First-principles data

Crystal  Case  Functional  Remark  Result
dissociation step *Al(CH3)I → *AlI + *CH3 on the (111) facet of Mo  -  harmonic transition-state theory on rev-vdW-DF2  this method missed its lab check on barriers  log10 of the forward rate constant in s⁻¹ at 200 °C 9.6; log10 of the forward rate constant in s⁻¹ at 300 °C 10.3; log10 of the forward rate constant in s⁻¹ at 400 °C 10.7; log10 k_b (s⁻¹ per site, unit coverages) at 300 °C 9.4
ring-opening reaction of cyclo[CCCH2CHCCCH2CH]* to adsorbed CCH2CHCCCH2CHC over Ir(111)  -  harmonic transition-state theory on rev-vdW-DF2  this method missed its lab check on barriers  log10 of the forward rate constant in s⁻¹ at 200 °C 0.5; log10 of the forward rate constant in s⁻¹ at 300 °C 2.8; log10 of the forward rate constant in s⁻¹ at 400 °C 4.4; log10 k_r (s⁻¹) for the reverse reaction at 300 °C -3.1
reaction PhEt* + O* → cyclo[C(CHCH3)CHCHCHCHCH]* + OH* on Ru(0001)  PhEt: ethylbenzene  harmonic transition-state theory on optB88-vdW//rev-vdW-DF2  the same calculation in rev-vdW-DF2 missed its lab check on barriers; a lower path, on which other bonds change too, may exist  common logarithm of the rate constant of the forward reaction in s⁻¹ per site, at 200 °C and unit coverages -1.1; common logarithm of the rate constant of the forward reaction in s⁻¹ per site, at 300 °C and unit coverages 1.3; common logarithm of the rate constant of the forward reaction in s⁻¹ per site, at 400 °C and unit coverages 3.0; log10 k_b (s⁻¹ per site, unit coverages) at 300 °C 2.8
CHNH* dissociation to HCN* + H* over the Ru/Si-terminated CsCl-type RuSi(110) slab  -  harmonic transition-state theory on RPBE//rev-vdW-DF2  -  log10 of the forward rate constant in s⁻¹ at 200 °C -2.6; log10 of the forward rate constant in s⁻¹ at 300 °C 0.1; log10 of the forward rate constant in s⁻¹ at 400 °C 2.0; log10 k_b (s⁻¹ per site, unit coverages) at 300 °C 1.4
*BH2F → *BHF + *H over Rh(111)  -  harmonic transition-state theory on rev-vdW-DF2  this method missed its lab check on barriers; the path may rise further; only an estimate, as no saddle converged; further bonds break past the saddle  log10 of the forward rate constant in s⁻¹ at 200 °C 12.1; log10 of the forward rate constant in s⁻¹ at 300 °C 12.1; log10 of the forward rate constant in s⁻¹ at 400 °C 12.1; log10 k_b (s⁻¹ per site, unit coverages) at 300 °C 2.9; log10 of the reaction probability per gas-surface collision at 300 °C -0.8
the reaction NH2NH* → NHNH* + H* on Mo/N-terminated β-Mo2N(001)  -  harmonic transition-state theory on rev-vdW-DF2  this method missed its lab check on barriers  log10 of the forward rate constant in s⁻¹ at 200 °C 6.5; log10 of the forward rate constant in s⁻¹ at 300 °C 7.7; log10 of the forward rate constant in s⁻¹ at 400 °C 8.5; log10 k_b (s⁻¹ per site, unit coverages) at 300 °C -0.7
surface decomposition of CHOH* to HCO* + H* on the Si termination of TiSi2(111) in the C54 phase  -  harmonic transition-state theory on rev-vdW-DF2  this method missed its lab check on barriers  log10 of the forward rate constant in s⁻¹ at 200 °C 9.2; log10 of the forward rate constant in s⁻¹ at 300 °C 9.9; log10 of the forward rate constant in s⁻¹ at 400 °C 10.4; log10 k_b (s⁻¹ per site, unit coverages) at 300 °C 2.4
H–P bond scission of PH* to H* + P* over the Si termination of CoSi2(111)  -  harmonic transition-state theory on r2SCAN+rVV10//rev-vdW-DF2  the same calculation in rev-vdW-DF2 missed its lab check on barriers  log10 of the forward rate constant in s⁻¹ at 200 °C 6.2; log10 of the forward rate constant in s⁻¹ at 300 °C 7.5; log10 of the forward rate constant in s⁻¹ at 400 °C 8.3; log10 k_b (s⁻¹ per site, unit coverages) at 300 °C 6.7
I elimination from adsorbed cyclo[C(CH2CH3)(SiI3)CHCHCHCH] to adsorbed cyclo[C(CH2CH3)(SiI2)CHCHCHCH] plus adsorbed I on the Si-terminated NiSi2(111) surface  -  harmonic transition-state theory on r2SCAN+rVV10//rev-vdW-DF2  the same calculation in rev-vdW-DF2 missed its lab check on barriers; the barrier may be too low, as DFT didn't follow the whole path  log10 of the forward rate constant in s⁻¹ at 200 °C 4.1; log10 of the forward rate constant in s⁻¹ at 300 °C 5.7; log10 of the forward rate constant in s⁻¹ at 400 °C 6.8; log10 k_b (s⁻¹ per site, unit coverages) at 300 °C -6.0; log10 of the reaction probability per gas-surface collision at 300 °C -4.1
the reaction SiCH3* → CH3* + Si* on Ni/Si-terminated NiSi(111)  -  harmonic transition-state theory on RPBE//rev-vdW-DF2  -  log10 of the forward rate constant in s⁻¹ at 200 °C -1.1; log10 of the forward rate constant in s⁻¹ at 300 °C 1.2; log10 of the forward rate constant in s⁻¹ at 400 °C 2.9; log10 k_b (s⁻¹ per site, unit coverages) at 300 °C -0.7
reaction Ta(HN(CH3)2)(N(CH3)2)(NH)* → Ta(N(CH3)2)(NH)* + HN(CH3)2* on N-terminated ε-TaN(10-11)  -  harmonic transition-state theory on optB88-vdW//rev-vdW-DF2  the same calculation in rev-vdW-DF2 missed its lab check on barriers  log10 of the forward rate constant in s⁻¹ at 200 °C 1.6; log10 of the forward rate constant in s⁻¹ at 300 °C 4.0; log10 of the forward rate constant in s⁻¹ at 400 °C 5.7; log10 k_b (s⁻¹ per site, unit coverages) at 300 °C 1.3